Computed values

Compound & Space group & Case & Theory & Remark & Result \\
\hline
Sr2TiRuO6 & No. 87 & at 5 GPa & SevenNet-l3i5 (machine-learned potential) & - & average volume per atom 12.0 Å^3/atom \\
BaIrCl6 & No. 166 & - & r²SCAN & without LO-TO splitting & highest phonon wavenumber at q = 0 (without LO–TO splitting) 364 cm^-1 \\
Ga5Al2SbAs6 & R3m & - & TM & doubtful: it includes the strain energy of another functional's geometry & E_f -0.28 eV/atom \\
TiPtSe4 & No. 164 & - & rVV10 & - & lowest optical-branch frequency at the BZ center (negative for an imaginary mode) 30.20 cm^-1 \\